When an In atom (bonded to 5 O; 3.56 Å from the defect) at an O vacancy holding two H (charge +2; as one H on metal and a hydroxyl; the missing O was bonded to 3 In and 1 Ga; nearest metals In at 2.1 Å, Ga at 2.2 Å, In at 2.2 Å, In at 2.5 Å and In at 3.4 Å) in amorphous In-Ga oxide (In:Ga = 3:1) is calculated with HSE06 on r2SCAN geometries (remark: such values missed their lab check, which had only other elements; a learned potential made the glass), the quadrupole coupling C_Q of ¹¹⁵In is -289 MHz.
When the nitrogen vacancy (V_N) close to the interface of single-layer WSe2 with h-BN (5.1 Å into the h-BN from interface 1, at a site bonded to 3 B) is calculated with HSE06+D3(BJ) (remark: one site in one model; this method missed its lab check), the isotropic B-11 hyperfine coupling of the atom with the most spin (charge state 0) is 244.3 MHz.
We ran ωB97M-V/C-PCM//B3LYP-D4 on AcOOH-mediated oxidation of the silicon model compound Si(OH)3–SiH(SiH3)2 at its Si–Si bond in water (3 further explicit waters, etchant at 1 mol/L, multistep oxidation) (remark: this method missed its lab check) and found that its Gibbs energy barrier at 25 °C (largest rise from the reactants or any minimum reached first) is 76.3 kJ/mol and its log10 of the Eyring rate per bond in s⁻¹ (25 °C, 1 mol/L of etchant) is -0.6.
We ran HSE06 on P incorporated on the F sublattice in calcium fluoride (Fm-3m) and found that its zero phonon line (hole capture at charge +1) is 4.95 eV, its relaxation energy (hole capture at charge +1) is 2.81 eV, its mean phonon energy (hole capture at charge +1) is 34 meV, its lower bound on the Huang Rhys factor (hole capture at charge +1) is 83.2, its classical barrier to nonradiative capture (hole capture at charge +1) is 0.41 eV and its emission peak if radiative (hole capture at charge +1) is 2.14 eV.
When the etch step *Ga + *NH2 + HF(g) + NH3(g) → *Ga-F + NH3(g) + NH3(g) (HF turning NH2 into NH3, with NH3 as the proton's relay) on GaN(0001) surface with 3/4 ML NH2 and 1/4 ML NH3 atop the surface Ga atoms (1.05 nm² cell) is calculated with transition-state theory on HSE06-D3(BJ)//r2SCAN+rVV10 (remark: not checked against measurements; the polar slab has an unscreened field), the log10 of the rate constant of crossing the barrier in s⁻¹ (from an intermediate, 25 °C) is -10.0, the log10 of the rate constant of crossing the barrier in s⁻¹ (from an intermediate, 250 °C) is 0.0 and the log10 of the rate constant of crossing the barrier in s⁻¹ (from an intermediate, 600 °C) is 5.3.
When vacancy-mediated Be diffusion in hafnium nitride (Fm-3m) (on N's site, paired with a vacancy of N) is calculated with RPBE on r2SCAN geometries (remark: the same calculation in r2SCAN missed its lab check), the activation energy of diffusion at a fixed vacancy concentration is 3.63 eV.
When gaseous SnF4(PH3) (name: tetrafluoro(phosphine)tin) is calculated with G0W0@ωB97X-D3(BJ)//ωB97X-D3(BJ) (remark: not checked against measurements), the binding energy of occupied level 8 (counted from the highest, with levels of like energy grouped) is 35.6 eV and the binding energy of occupied level 9 (counted from the highest, with levels of like energy grouped) is 36.2 eV.
When a Zn atom (neighbours O at 1.94, 1.95 and 2.02 Å; H at 1.77 Å; nearest metal Zn at 2.70 Å; 1.77 Å from the defect) at an O vacancy holding one H (charge +1; as H on metal; the missing O was bonded to 4 Zn; nearest metals Zn at 1.9 Å, Zn at 1.9 Å, Zn at 2.1 Å, Zn at 2.6 Å and Zn at 3.2 Å) in a-In-Zn-O (cation ratio In:Zn = 1:5) is calculated with HSE06 ΔSCF on r2SCAN geometries (remark: not checked against measurements; a learned potential made the glass; without the cell's charged background, about 0.2 eV higher per unit of positive charge), the core-level Zn 2p binding-energy shift (relative to its element's mean in the defect-free film) is 0.72 eV.